Calculated properties

1. stillwellite-type AsBBaO5(10-10): band alignment in G0W0 (on r2SCAN's bands) ionisation potential of the most stable crystal face from one-shot GW 9.14 eV, depth of the G0W0 conduction band minimum below the vacuum level at the most stable surface 1.87 eV
2. AsCdKO4 (Pnma): r²SCAN calculated band gap E_g 2.60 eV
3. O4S3Y4 (Amm2): r2SCAN, harmonic min ω_opt(Γ) (r2SCAN, < 0 if imaginary) 92 cm^-1, highest q = 0 phonon frequency from the analytic part of the r2SCAN dynamical matrix 564 cm^-1, r2SCAN frequency of the softest cell-doubling mode (imaginary shown as negative) 43 cm^-1, r2SCAN most negative phonon frequency (0 if no imaginary modes) 0 cm^-1, ω_max (r2SCAN) 613 cm^-1, r²SCAN mean phonon frequency 284 cm^-1
4. Fe3Co2Al3 intermetallic (R3m): r²SCAN largest atomic magnetic moment 2.89 Bohr magnetons, spontaneous magnetization 0.00 T, magnitude of the spin polarisation of the Fermi-level density of states 0.00 %, energy of the lowest non-ferromagnetic order relative to the ferromagnetic state -28 meV per magnetic atom
5. CuAu-ordered GaInP2 (P-4m2): r2SCAN+rVV10 calculated density 4.51 g cm⁻³, energy above the lowest-energy combination of other phases 28 meV/atom, atomization energy per atom 3.60 eV per atom
6. NdZn11 (I41/amd): r²SCAN (remark: 4f moments left out) magnetic moment 0.00 Bohr magnetons per atom
7. C2NOTi4 (R-3m): r²SCAN calculated density 5.15 g cm⁻³, energy above the lowest-energy combination of other phases 22 meV/atom, atomization energy per atom 6.92 eV per atom, electronic density of states at the Fermi level N(E_F) 0.42 per eV per atom
8. KGdPdO3 (potassium gadolinium palladium oxide) (C2/m): HSE06 heat of formation -2.04 eV per atom